crystal & space group & theory & remark & magnetic moment [μB per atom] \\
\hline
CaBaS₂ & C2/m & r2SCAN meta-GGA & - & 0.00 \\
Na4WO5 & C2/m & r2SCAN meta-GGA & - & 0.00 \\
MoTa₂O₇ & P2₁/c & r2SCAN+U+rVV10 & the magnetic order is undecided & 0.20 \\
AgTmKO₂ & P2₁/m & r2SCAN meta-GGA & 4f moments left out & 0.00 \\
Fe₉Ti₂Th & R-3m & r2SCAN meta-GGA & - & 1.48 \\
BABF & P6₃/m & r2SCAN meta-GGA & - & 0.00 \\
MoAl₂BO₆ & Pnma & r2SCAN+U & - & 0.00 \\
iron oxyfluoride & P6₃/mmc & r2SCAN+U & - & 0.00 \\
Pt₂TeSe₄ & Pm & r2SCAN+rVV10 & - & 0.00 \\
NaRu2O4 & Pnma & r2SCAN meta-GGA & - & 0.00 \\
Nb10Mo2Sb4H & P-4m2 & r2SCAN meta-GGA & - & 0.00 \\
W₃₂Ti₂₄C₃₉ & R3m & r2SCAN meta-GGA & - & 0.00 \\